Calculated properties

## HfZr$_3$Ni$_2$Ge$_2$Si$_2$ (Cm, monoclinic), at 5 GPa
DFT-r2SCAN results
a: 9.747 Å
unit cell dimension b: 3.861 Å
c: 9.491 Å
density: 8.120 g/cm^3
mean distance to the closest neighbouring atom: 2.467 Å
shortest Zr–neighbor distance in the first coordination shell: 2.692 Å

## C10H6Te2 (P-1)
rVV10 results
harmonic mean of the directional hole effective masses: 1.553 m_e

## Mg2Mn2S3Se (C2/m)
DFT-HSE06 results
maximum site-projected spin moment: 4.432 μ_B

## Ti$_3$Pd$_2$PtIn$_3$ (P$\bar{6}$2m, hexagonal)
DFT-r2SCAN results
DOS near E$_F$ (about ±0.2 eV): 0.389 states/eV per atom
spin polarization P close to the Fermi level: 27.70 %
maximum site-projected spin moment: 0.613 μ_B

## CdI2-type FeBr2 (P-3m1), spins parallel
DFT-HSE06 results
remark: doubtful: the run may have ended in a false, metastable or unconverged electronic or spin state
DOS near E$_F$ (about ±0.4 eV): 0.523 states/eV per atom
spin polarization P close to the Fermi level: -100 %

## tetragonal PbTiO$_3$ (P4mm, tetragonal)
DFT-PBEsol results
remark: doubtful: it relaxed to a cell whose proportions differ from the given one's by over 8%
effective mass of electrons: 0.83 m_e

## BaCaPBr (R$\bar{3}$m, rhombohedral)
DFT-r2SCAN results
density: 3.506 g/cm^3
mean distance to the closest neighbouring atom: 3.052 Å
a: 4.875 Å
c: 39.79 Å
avg. NN distance at the P site (4 neighbors): 2.926 Å

## HfZrNi4Si4 (Cmmm)
DFT-HSE06 results
theoretical electronic band gap: 0.00 eV